We ran r²SCAN on fluorite-type Ga₂Au (at 5 GPa) and found that its computed bandgap energy is 0.00 eV. As measured, Ga2Au (CaF2 type, Fm-3m) at ambient pressure has a band gap of 0 eV (a metal, no gap).